Calculated properties

1. amorphous form of InGaZnO4, O atom (bonded to 1 In and 2 Ga; 1.86 Å from the defect) at interstitial H (charge +1; as a hydroxyl; nearest metals Ga at 2.4 Å, Ga at 2.6 Å, In at 2.7 Å, In at 2.8 Å and In at 2.8 Å): HSE06 on r²SCAN geometries (remark: such values missed their lab check; a learned potential made the glass) NQCC C_Q for ¹⁷O 5.14 MHz
2. amorphous phase of In-Ga-Zn-O with 1:2:1 cation stoichiometry, O atom (bonded to 2 Ga; 2.74 Å from the defect) at an O vacancy (charge +2; the missing O was bonded to 3 Ga; nearest metals Ga at 2.5 Å, Ga at 2.6 Å, Ga at 2.8 Å, Zn at 3.5 Å and Ga at 3.6 Å): DFT-r2SCAN (remark: such values missed their lab check; a learned potential made the glass; includes a lasting rearrangement of the glass) NQCC C_Q for ¹⁷O -6.71 MHz, electric field gradient asymmetry parameter 0.37
3. indium gallium oxide (amorphous, 1 In per 1 Ga), O atom (bonded to 2 In and 2 Ga; 3.44 Å from the defect) at interstitial H (charge +1; as a hydroxyl; nearest metals In at 2.6 Å, Ga at 2.8 Å, In at 2.8 Å, Ga at 3.0 Å and Ga at 3.0 Å): HSE06 on r²SCAN geometries (remark: such values missed their lab check; a learned potential made the glass) NQCC C_Q for ¹⁷O 4.31 MHz
4. amorphous phase of In-Ga-Zn-O with 4:2:3 cation stoichiometry, O atom (bonded to 2 In and 2 Zn at 1.92 to 2.27 Å), pristine, quenched model 4: DFT-r2SCAN (remark: such values missed their lab check; a learned potential made the glass; the sign means little, as η is near 1) NQCC C_Q for ¹⁷O -2.54 MHz, electric field gradient asymmetry parameter 0.99